SF6/Rh(111), clean surface, coverage 1.01 per nm², intact by r2SCAN+rVV10 (remark: at best metastable, as a reacted form is lower in r2SCAN+rVV10) => shortest nonbonded distance from adsorbate F to surface Rh 3.07 Å, largest change in S-F bond length on adsorption 0.006 Å